DFT results

r²SCAN run on amorphous InGaZnO4 of low density (5.53 g/cm³), O atom (bonded to 4 Zn; to 5 Zn without the defect; 3.59 Å from the defect) at an O vacancy holding one H (charge +1; as H on metal; the missing O was bonded to 1 In, 2 Ga and 1 Zn; nearest metals Ga at 1.7 Å, In at 2.5 Å, Ga at 2.6 Å, Zn at 2.7 Å and Ga at 3.4 Å) (remark: not checked against measurements; a learned potential made the glass; without the cell's charged background, about 0.2 eV higher per unit of positive charge; with the core hole its sign may differ) finished: initial-state O 1s core-level shift (CLS) from the mean O binding energy in the defect-free film = 0.27 eV, O 1s BE shift (initial state only, same atom, defective minus pristine) = -0.12 eV